Compound	Symmetry	Case	Method	Result
V2FeSbO8	Cmmm	double counting: following, kelvin: 600	PBEsol+DMFT at 600 K, paramagnetic	maximum persistent local magnetic moment along one axis in the paramagnetic state (DMFT) 4.6 μB; maximum DMFT instantaneous local moment √⟨m_z²⟩ 4.69 μB
RuMnLiBr6	P312	-	PBEsol+DMFT at 600 K, paramagnetic	maximum persistent local magnetic moment along one axis in the paramagnetic state (DMFT) 4.8 μB; paramagnetic DFT+DMFT gap 0.6 eV
VBr3	P-1	u: 5.9, double counting: following, kelvin: 600	PBEsol+DMFT at 600 K with U = 5.9 eV, paramagnetic	maximum persistent local magnetic moment along one axis in the paramagnetic state (DMFT) 2.1 μB; maximum DMFT instantaneous local moment √⟨m_z²⟩ 2.32 μB
MnKO2	Pmmn	double counting: following, kelvin: 600	PBEsol+DMFT at 600 K, paramagnetic	maximum persistent local magnetic moment along one axis in the paramagnetic state (DMFT) 3.9 μB; maximum DMFT instantaneous local moment √⟨m_z²⟩ 4.00 μB